Computed values

compound	symmetry	functional	remark	result
Al$_2$RuTi	I$\bar{4}$m2	HSE06	-	calculated bandgap 0.9 eV
SrCa3N4H2	P1	PET-OMat-S (machine-learned potential)	-	isotropic aggregate V$_S$ 3.161 km s⁻¹; Debye temperature (elastic) 417.4 K
Al$_2$GaIn$_3$N$_6$	P3m1	TASK	-	m$_e$* 0.18 m_e
AlCr$_3$	Fm$\bar{3}$m	OFR2	doubtful	volume per atom 13 Å³/atom